* BF3 adsorbed on the bare a-InGaZnO4 surface (a = amorphous), coverage 0.86 per nm², intact: r2SCAN+rVV10 (remark: one small patch, and a learned potential made the glass) shortest adsorbate–surface F–Zn distance 2.02 Å, shortest adsorbate–surface B–O distance 1.49 Å, largest Δd(B-F) on adsorption 0.225 Å